We ran PET-OMat-S (machine-learned potential) on Ti6CrMn2Ir3 in Cmmm and found that its volume is 14 Å³ per atom.
When NaCl-type gallium telluride(001) (t_film = 8.7 Å) is calculated with DFT-LDA, the work function is 5.1 eV.
When a sheet of TaMoSe4 in Cm (1 layer) is calculated with rev-vdW-DF2, the calculated band gap is 0.3 eV.
When Zn substituting for Al (12-fold site) in Ir5Al6 in C2/m (1 in 18) is calculated with HSE (remark: doubtful: it includes the strain energy of another functional's geometry), the substitution energy is 1.2 eV.
When VNbGa4P2O16 in I-4 is calculated with HSE, the energy of mixing from Ga2VPO8 and Ga2NbPO8 in the P-4 structure is -0.166 meV/atom.
When a neutral Mn vacancy (next to 6 Mn, 4 Ta and 4 V) in TaV2Mn3 in P4/mmm (24-atom cell) is calculated with HISS, the density of states within about 0.4 eV of the Fermi level is 0.224 states/eV per atom.
When a neutral Na vacancy (site 1 of 2) in Na3LiI4 in Cmmm (32-atom cell, from the pure elements) is calculated with PET-OMAD-S (machine-learned potential), the formation energy is 2.7 eV.
We ran r²SCAN on a neutral As vacancy in Ca2AsH in Cmcm (32-atom cell) and found that its net spin moment of the cell is 1 μB and its largest spin moment on one atom is 0.046 μB.
We ran HSE12s on Sn2NiMg(100) in Cmmm (t_film = 6.9 Å) (remark: doubtful) and found that its density of states within about 0.2 eV of the Fermi level is 0.529 states/eV per atom.
When GaCo3Sc2(10-10) in P6_3/mmc (t_film = 12.9 Å) is calculated with r2SCAN+rVV10, the work function is 3.6 eV.
We ran WC on Cd4RbP2As in R-3m and found that its bulk modulus is 49 GPa.
We ran SevenNet-0 (machine-learned potential) on the (11-20) surface of Ba2Pd6GeAs in R-3m (6.7 Å film) and found that its surface energy is 0.8 J/m².
When a neutral Sn vacancy (site 3 of 3) in Sr2Mg3GaSn4 in P-4m2 (30-atom cell, from the pure elements) is calculated with r²SCAN, the formation energy is 1.5 eV.
We ran GGA-PBEsol on a Mo_Ni center in Ni3Sn-type InNi3 (1 in every 18 substituted) and found that its density of states within about 0.4 eV of the Fermi level is 1.035 states/eV per atom, its net spin moment of the cell is 0.000 μB and its largest spin moment on one atom is 0.000 μB.
We ran HSE on a Se_P center (site 2 of 4) in ordered In0.875Al0.125P0.5As0.5 in Cm (1 in every 12 substituted) (remark: doubtful: it includes the strain energy of another functional's geometry) and found that its substitution energy is 0.4 eV.
We ran PET-OMat-S (machine-learned potential) on RhIr2La4 in C2/m and found that its volume is 29 Å³ per atom.
We ran r2SCAN+SOC on ordered Zr0.5Ti0.5PtSi(11-20) in R3m (t_film = 6.3 Å) (remark: doubtful: it includes the strain energy of another functional's geometry) and found that its surface energy is 2.2 J/m².
We ran TM on V2Ti2HfN5(110) in I4/mmm (t_film = 8.5 Å) and found that its work function is 2.9 eV.
We ran r²SCAN on a neutral Ir vacancy in LaIr4B4 in P42/n (36-atom cell, from the pure elements) and found that its formation energy is 2.5 eV.
When Sr substituting for Ba in Ba6HfO8 in Fm-3m (1 in 12) is calculated with r²SCAN, the substitution energy is -0.2 eV.
We ran HSE on a (11-20)-oriented film of Au2MgBa (~14 Å thick, indexed on the ordered crystal's axes, outermost Au replaced by Cu) and found that its calculated band gap is 0.0 eV.
We ran HSE on a V_La^0 center in AgLaCaSi3 in Fmmm (24-atom simulation cell) and found that its density of states within about 0.4 eV of the Fermi level is 0.240 states/eV per atom.
We ran GGA-PBEsol on TaCo6Ge6 in P6/mmm and found that its elastic constant C33 is 459.4 GPa, its elastic constant C44 is 97.44 GPa, its Poisson's ratio (Hill average) is 0.265, its longitudinal speed of sound in a polycrystal is 6.009 km/s, its transverse speed of sound in a polycrystal is 3.399 km/s and its elastic Debye temperature is 484.8 K.
We ran r2SCAN+rVV10 on Ga2Zr2Hf(101) in P4/mbm (t_film = 11.5 Å) and found that its work function is 3.8 eV.